DFT results

Task: estimate the r2SCAN result for WSi2 (I4/mmm) (C11b structure, (001)[100] shear, all other stress components relaxed) (remark: not checked against measurements; in r2SCAN an instability sets in before the peak).
Answer: engineering shear strain at the peak stress 24.5 %